Simulation summary

Compound, Symmetry, Case, Functional, Result
tetragonal ordered TaW0.8Mo0.2, "P4/mmm, tetragonal", +1.5% [110] uniaxial strain, optB88-vdW, density of states within about 0.2 eV of the Fermi energy 0.673 states/eV per atom
tetragonal calcium cobalt nickel phosphide Ca2CoNi3P4, "P-4m2, tetragonal", -, DFT-r2SCAN, density of states within about 0.2 eV of the Fermi energy 0.458 states/eV per atom; spin polarization near E_F -7.40 %; largest single-site spin moment (m_max) 1.216 μB